Simulation summary

When intermetallic Ba₂MgPt₂Cu in P4̄m2, tetragonal is calculated with DFT-PBEsol, the G is 18 GPa and the E-modulus is 49 GPa.
We ran r2SCAN+rVV10 on the indium tin selenide In₂SnSe in I4̄2d, tetragonal and found that its magnetization M is 0.00 μ_B/atom.
We ran r2SCAN+rVV10 on the (114) surface of MgAl2Te4 in I-42m (remark: perhaps lowered by a distortion) and found that its surface energy is 0.52 J/m².
When the thallium copper protactinium fluoride Tl₁₁CuPa₄F₃₂ in Pm, monoclinic is calculated with PBE0, the magnetization M is 0.00 μ_B/atom.
When trisodium orthoborate in P2₁/c, monoclinic is calculated with DD-RSH-CAM, the theoretical Eg^dir − Eg (DD-RSH-CAM) is 0.09 eV.
We ran r2SCAN+rVV10 on CsThSbTe in R3m and found that its formation energy from the elements is -1.20 eV atom⁻¹.
We ran r2SCAN+U on Sr39LaCu15CdO64 in P1 and found that its atomic volume is 14.2 A^3/atom.
We ran r2SCAN+rVV10 on the cesium gallium carbide Cs₃Ga₃C₁₆ in P6/mmm, hexagonal and found that its compression modulus is 80 GPa.
When As₄PdTe₈Ti₈ in P3m1, trigonal is calculated with DFT (r2SCAN), the magnetization M is 0.00 μ_B/atom.
We ran an optimally tuned hybrid (PBE-based, with a spin-orbit correction) on ordered Mg₀.₂₅Zn₀.₇₅O in Cmcm, orthorhombic and found that its theoretical direct–fundamental bandgap difference (optimally tuned hybrid functional) is 0.00 eV.
When the (111) surface of AuAl in Pnma is calculated with DFT (r2SCAN), the surface energy is 1.09 J/m².
When the aluminum uranium molybdenum oxide Al₃UMo₄O₂₀ in P1̄, triclinic is calculated with DFT (r2SCAN), the atomic volume is 15.0 A^3/atom.